Calculated properties

Within r2SCAN, the Co5 Ta1 (100) surface [#65] (7.1 Å thick layer) is found to have a work function Φ of 4.45 eV.

A slab model of the (110) surface of Ag1 Au1 Mg1 Y1 (≈7-Å-thick layer) was studied in r2SCAN, where its work function Φ equals 3.51 eV.